[DFT-r2SCAN] CuO [P4_2/mmc, #131], +1.5% equibiaxial strain in (100): lowest optical phonon at the zone centre (negative if imaginary) = 174.3 cm⁻¹
[DFT-r2SCAN] Co4Ti3Al [Im-3m, #229], fixed Co4Ti3Fe cell: mean distance to the nearest neighbour = 2.555 Å, mean distance from the Al site to its 8 nearest neighbours = 2.555 Å